Computed values

crystal	space group	method	result
SrNi5Sn2	Immm	DFT-r2SCAN	ρλ along the worst axis 16.1 ×10⁻¹⁶ Ω m²
Mg2ZrN2	P-3m1	r2SCAN+rVV10	ρλ along the worst axis 57.1 ×10⁻¹⁶ Ω m²
Sr5InGa2	I4/mcm	DFT-r2SCAN	ρλ along the worst axis 62.0 ×10⁻¹⁶ Ω m²; charge-current spin polarization P_j 27 %
MoRu3	Imm2	DFT-r2SCAN	ρλ along the worst axis 7.45 ×10⁻¹⁶ Ω m²
AuPb2	I4/mcm	DFT-r2SCAN	ρλ along the worst axis 16.9 ×10⁻¹⁶ Ω m²
RuIr3	I4/mmm	DFT-r2SCAN	ρλ along the worst axis 4.23 ×10⁻¹⁶ Ω m²
Mg4PtAu	R-3m	DFT-r2SCAN	ρλ along the worst axis 14.3 ×10⁻¹⁶ Ω m²
Y2FeIr4P3	P-4m2	DFT-r2SCAN	ρλ along the worst axis 276 ×10⁻¹⁶ Ω m²
Y2NiIrIn4	Amm2	DFT-r2SCAN	ρλ along the worst axis 22.3 ×10⁻¹⁶ Ω m²
Ba3Pt8Zn	R3m	DFT-r2SCAN	ρλ along the worst axis 23.0 ×10⁻¹⁶ Ω m²
SrMgGa3	I-4m2	DFT-r2SCAN	ρλ along the worst axis 32.1 ×10⁻¹⁶ Ω m²
V3NiIr2Ga2Al	Amm2	DFT-r2SCAN	ρλ along the worst axis 58.5 ×10⁻¹⁶ Ω m²
Y6SnS5	C2/m	DFT-r2SCAN	ρλ along the worst axis 22.6 ×10⁻¹⁶ Ω m²
Ca4Ag3Si	R-3m	DFT-r2SCAN	ρλ along the worst axis 22.8 ×10⁻¹⁶ Ω m²
Ba2Pd6Sb	C2/m	DFT-r2SCAN	ρλ along the worst axis 27.1 ×10⁻¹⁶ Ω m²
Ba2Pd4InSn3	P-4m2	DFT-r2SCAN	ρλ along the worst axis 25.5 ×10⁻¹⁶ Ω m²